DFT results

BaCaCdSb₂(100) in Cmc2₁, 9.4 Å thick film
functional: LDA
E_vac − E_CBM: 3.3 eV

Tl₂Se₅(010) in C2/m, 12.3 Å thick film
functional: WC
E_vac − E_CBM: 4.2 eV

Sc₂Bi₂Sb₂Te₉ in Cm, 2D slab, number of layers: 1
functional: r2SCAN+D3(BJ)
E_vac − E_CBM: 4.2 eV

Ag2GaBO4 in I-4, (100) surface, 4.8 Å film
functional: HSE06
E_vac − E_CBM: 3.2 eV

PdSnS₄ in P2/m, 2D slab, 2L
functional: HSE12s
remark: doubtful: this k-mesh is coarse for a metal
E_vac − E_CBM: 5.4 eV

KNaZnSe₂, (001) thin film, ≈8-Å-thick layer with the outermost Se substituted by Te, indices in the ordered crystal's lattice basis
functional: rMS-RPBEl
E_vac − E_CBM: 2.2 eV

Rb2Na3Br5 in C2/m, (010) surface, 8.9 Å film
functional: PBEsol
E_vac − E_CBM: 2.0 eV

Zn₂VO₄(100) in C2/m, 5.1 Å thick film
functional: r²SCAN
E_vac − E_CBM: 3.9 eV

Mg₃SSe₂(010) in Immm, 10.7 Å thick film
functional: PBEsol
E_vac − E_CBM: 3.2 eV

RbSbTe₂(112̄0) in R3m, 4.4 Å thick film
functional: WC
E_vac − E_CBM: 2.3 eV

Mg₂Cd₃S₂Se₃(010) in Cm, 6.3 Å thick film
functional: HSE06
E_vac − E_CBM: 3.5 eV

ZnAs2 in P21/c, (001) surface, 3.9 Å film
functional: r²SCAN
E_vac − E_CBM: 4.6 eV

YbCuBi(101̄0) in P6₃mc, 4.0 Å thick film
functional: r²SCAN
E_vac − E_CBM: 3.4 eV

Sc₂CrF₈(110) in C2/m, 10.2 Å thick film
functional: HSE06
E_vac − E_CBM: 3.2 eV

Sn₂S₃Se in P1̄, 2D slab, 2L
functional: HSE06+D3
E_vac − E_CBM: 5.1 eV

Be₂Zn₃SSe₄(100) in I4̄m2, 7.6 Å thick film
functional: r2SCAN+rVV10
E_vac − E_CBM: 3.1 eV